orthorhombic Al₂LuO₆Sc in No. 26
functional: AFQMC on the volume (with the RPA's size correction)
volume from auxiliary-field quantum Monte Carlo: 9.69 Å³ per atom
volume correction ΔV/V from AFQMC: 0.8 %
AFQMC bulk modulus: 218 GPa